Simulation summary

Crystal & Case & Functional & Remark & In 1s binding energy shift without final-state effects, relative to the In average in the defect-free film [eV] & ΔE$_{B}$(In 1s, initial state) with respect to the same site in the defect-free cell [eV] \\
\hline
amorphous InGaZnO4 & In atom (bonded to 5 O; to 6 O without the defect; 2.33 Å from the defect) at an O vacancy (charge +2; the missing O was bonded to 1 In, 2 Ga and 1 Zn; nearest metals Ga at 2.2 Å, Ga at 2.2 Å, In at 2.3 Å, Zn at 2.7 Å and In at 3.3 Å) & r²SCAN & not checked against measurements; a learned potential made the glass; without the cell's charged background, about 0.2 eV higher per unit of positive charge; with the core hole its sign may differ & 0.45 & 0.41 \\